3R-MoS₂, at p = 1.5 GPa / PBE+D3(BJ) / ΔV/V: -2.696 %
CuBiS2 (P3m1), at 4 GPa / GGA-PBEsol / ΔV/V: -5.841 %
TaC (P3m1), at p = 2 GPa / GGA-PBEsol / ΔV/V: -0.837 %
AlNbO₄ (P4̄m2), at p = 5 GPa / GGA-PBE / ΔV/V: -2.730 %
D022 TaGa₃, at p = 3 GPa / GGA-PBE / ΔV/V: -2.173 %
Hf3TiO8 (I-42m), at 8 GPa / GGA-PBEsol / ΔV/V: -3.541 %
W4S7Se (P3m1), at 2 GPa / PBE+D3(BJ) / ΔV/V: -3.215 %
hcp Sc (P6₃/mmc), at p = 4.5 GPa / GGA-PBE / ΔV/V: -7.087 %